Calculated properties

## Rh2NiAl (Fm-3m), (110) surface, 6.2 Å film
LDA results
work function: 5.04 eV

## GaInAuCa (No. 36), (0 1 0) surface, t_film = 10.5 Å
r²SCAN results
work function: 3.21 eV

## Ta4PtNi, (101) film, about 8 Å thick, with Pd for the outermost Ni
PBEsol results
work function: 4.58 eV

## Ir2Mo (No. 62), (1 0 0) surface, t_film = 7.1 Å
r²SCAN results
work function: 4.97 eV

## CuMg2 (No. 70), (0 1 0) surface, t_film = 8.9 Å
optB88-vdW results
work function: 3.37 eV

## WTa2 (No. 139), (0 0 1) surface, t_film = 14.6 Å
r²SCAN results
work function: 3.99 eV

## Ga2Au5Ge2 (No. 12), (1 0 0) surface, t_film = 10.7 Å
r²SCAN results
work function: 4.60 eV

## Al2PtBa (No. 160), (11-20) surface, t_film = 10.9 Å
HSE06 results
work function: 3.01 eV

## Y2IrGe (P21/m), (100) surface, 10.7 Å film
optPBE-vdW results
work function: 3.76 eV

## Sn4Ir (No. 125), (1 0 0) surface, t_film = 12.7 Å
HSE06 results
work function: 4.27 eV

## Rh2Ga5 (C2/c), (001) surface, 3.6 Å film
r²SCAN results
work function: 4.46 eV

## AlPdMg2 (No. 194), (11-20) surface, t_film = 10.9 Å
v2-sregTM results
work function: 4.26 eV

## Nb3Se2 (I4/mmm), sheet, 1 layer
r²SCAN+D3(BJ) results
remark: doubtful
work function: 4.00 eV

## Rh5CuAl6 (Immm), (001) surface, 6.4 Å film
vdW-DF3-opt1 results
work function: 4.96 eV

## SnCu3, (0001)-oriented film, slab thickness of about 8 Å
PBEsol results
remark: doubtful: the k-mesh, or the interpolation on it, may be too coarse
work function: 4.60 eV

## Bi2ZrHf3As2 (No. 156), (11-20) surface, t_film = 9.8 Å
HISS results
work function: 4.10 eV

## IrNi3 (P4/mmm), (110) surface, 9.2 Å film
r²SCAN results
work function: 5.09 eV

## AlMgB4 (No. 191), (11-20) surface, t_film = 7.6 Å
PBEsol results
work function: 4.65 eV

## BiSn3Au6 (No. 36), (0 1 0) surface, t_film = 10.8 Å
HISS results
work function: 4.48 eV

## Cu5Mo (No. 123), (1 1 0) surface, t_film = 7.2 Å
PBEsol results
work function: 4.53 eV

## Sn3Ni2, (0001)-oriented film, thickness ~12 Å, In replacing the outermost Sn atoms
MGGAC results
work function: 4.05 eV

## AlGaPdLa (No. 160), (11-20) surface, t_film = 4.2 Å
MGGAC results
work function: 3.80 eV

## InAuNiSn (C2/m), (010) surface, 8.3 Å film
SOGGA results
work function: 4.32 eV

## CoLaGeN (No. 129), (1 0 0) surface, t_film = 7.6 Å
r²SCAN results
work function: 3.06 eV